MoOCl4 adsorbed on bare Si(100), with buckled dimers (p(2×2)), coverage 0.85 per nm², intact by r²SCAN+rVV10 (remark: partly dissociated, with a bond stretched by over 18%; at best metastable, as a reacted form is lower in r2SCAN+rVV10) → shortest bond length between an Cl atom of the adsorbate and an Si atom of the surface 2.19 angstrom, shortest bond length between an O atom of the adsorbate and an Si atom of the surface 1.64 angstrom, largest change in Mo-Cl bond length on adsorption 0.377 angstrom, largest change in Mo-O bond length on adsorption 0.306 angstrom
Cl adatom on Rh(111) precovered with 15.9 Si atoms per nm², 1.01 nm² cell by rev-vdW-DF2 → closest Cl(ads)–Si(surf) contact 2.12 angstrom